RPBE on rescaled r2SCAN geometries gives a suspended 1.18 nm diameter [110]-oriented nanowire of OsSi [Pm3̄m] (36 atoms/cell, cell formula Os₁₈Si₁₈) (remark: not checked against measurements) an excess energy over the bulk crystal (0 K) of 0.593 eV/atom and an excess energy per nominal surface area (0 K) of 2.17 J/m².

RPBE on rescaled PBEsol geometries predicts that a suspended 0.99 nm diameter [110]-oriented nanowire of Ni [Fm3̄m] (18 atoms per unit cell) (remark: not checked against measurements) has an excess energy over the bulk crystal (0 K) of 0.541 eV/atom and an excess energy per nominal surface area (0 K) of 1.95 J/m².

RPBE on rescaled r2SCAN geometries gives a free-standing 0.83 nm thick (10-10) film of Al3Ir [P63/mmc] (7 atomic layers, both faces Al-terminated) (remark: not checked against measurements) an excess energy over the bulk crystal (0 K, surplus atoms referred to Al metal) of 0.299 eV/atom and an excess energy per nominal surface area (0 K, surplus atoms referred to Al metal) of 1.27 J/m².

RPBE on rescaled r2SCAN geometries gives a freestanding 3.09-nm-thick (010)-oriented thin film of Si₂Ti [Fddd] (thickness of 45 atomic layers, both outermost layers Si, each 0.72 Å from the subsurface Ti layer as cut, lattice parameters ordered a < b < c) (remark: not checked against measurements) an excess energy over the bulk crystal (0 K) of 0.098 eV/atom and an excess energy per nominal surface area (0 K) of 1.70 J/m².

RPBE on rescaled r2SCAN geometries predicts that a freestanding 1.91-nm-thick (111)-oriented thin film of NTa [Fm3̄m] (15 atomic planes thick, tantalum outermost on each side) (remark: not checked against measurements) has an excess energy over the bulk crystal (0 K, surplus atoms referred to Ta metal) of 0.158 eV/atom and an excess energy per nominal surface area (0 K, surplus atoms referred to Ta metal) of 2.23 J/m².